First-principles data

r2SCAN+U shifted to the HSE06 gap run on Sr2TaMoO6 [I4/m] finished: calculated onset above band gap = 0.92 eV, onset of direct absorption at 10 per μm = 3.04 eV, direct absorption at 589 nm = 0.00 per μm, efficiency of an ideal solar cell 0.5 μm thick by direct absorption = 4.0 %
r²SCAN run on tetragonal Ag4Ba3Ca [No. 123] finished: mean Bader basin volume (Ba) = 30.1 Å³, mean Bader basin volume (Ca) = 15.6 Å³, mean Bader basin volume (Ag) = 36.7 Å³
r²SCAN run on orthorhombic AuCa3Pd3 [No. 63] finished: permittivity at 633 nm (ε1) = -3.8, permittivity at 633 nm (ε2) = 12
r²SCAN run on rhombohedral Ga4MgSc2Y [No. 166] finished: permittivity at 633 nm (ε1) = -3.4, permittivity at 633 nm (ε2) = 25
r2SCAN+U run on Cu2F3 [Imm2] finished: resistivity times mean free path along worst axis = 319 ×10⁻¹⁶ Ω m², spin polarisation of current = -100 %
r²SCAN run on tetragonal Ge2La2Tl [No. 127] finished: nearest neighbours (Ge–Ge) = 2.50 Å, nearest neighbours (La–Ge) = 3.17 Å, nearest neighbours (Tl–Ge) = 3.19 Å
r²SCAN run on tetragonal Ca2CuSi3Zn4 [No. 115] finished: nearest neighbours (Zn–Si) = 2.41 Å, nearest neighbours (Cu–Zn) = 2.47 Å, nearest neighbours (Ca–Si) = 3.10 Å
r²SCAN run on tetragonal CuFeIn2Rh4 [No. 123] finished: site moments (Fe) = 3.49 μB, site moments (Rh) = 0.41 μB
r²SCAN run on orthorhombic B4FeRh4Y2 [No. 69] finished: volume = 12.9 Å³/atom
r²SCAN run on monoclinic F6KRb2Yb [No. 14] finished: sizes of spin moments (with spin-orbit coupling, Yb) = 0.89 μB, net spin moment (with spin-orbit coupling) = 0.92 μB per formula unit
r²SCAN run on tetragonal PdPt2Zr [No. 123] finished: shear modulus = 104 GPa, Young's modulus = 270 GPa, Poisson ratio = 0.30, density = 15.1 g/cm³, hydrostatic bulk modulus = 223 GPa, universal anisotropy index = 0.18
r²SCAN run on Pd9Au2Bi4 [P-3m1] finished: states at the Fermi level per eV per atom of its element (Pd 4d) = 0.24, states at the Fermi level per eV per atom of its element (Au 5d) = 0.073, states at the Fermi level per eV per atom of its element (Bi 6s) = 0.035, states at the Fermi level per eV per atom of its element (Bi 6p) = 0.37